DFT results

Y on La's site in hexagonal La2O3 (space group P-3m1) (charge +1, spin 1/2, about C1 symmetry, nucleus: La with 7 O at 2.33 to 2.80 Å, 2.8 Å from the atom with the most spin) was studied in PBEsol on HSE06 geometries (remark: the isotropic part lacks core polarization), where its ¹³⁹La isotropic hyperfine coupling constant equals -9.80 MHz and its ¹³⁹La dipolar hyperfine term A$_{dip}$ (A∥ = A$_{iso}$ + 2A_dip) equals -0.71 MHz. Within DD-PBE0 on HSE06 geometries, La on Zr's site next to Ta on Hf's site in HfZrO4 (space group Pc) (polar orthorhombic phase, Hf and Zr in alternate (001) planes, charge +1, spin 1/2, about C1 symmetry, nucleus: La with 8 O at 2.29 to 2.88 Å, part of the defect, 2.32 Å from the atom with the most spin) (remark: a lower, rearranged state exists; the isotropic part lacks core polarization) is found to have a ¹³⁹La isotropic hyperfine coupling constant of 120 MHz and a ¹³⁹La dipolar hyperfine term A$_{dip}$ (A∥ = A$_{iso}$ + 2A_dip) of 47.0 MHz.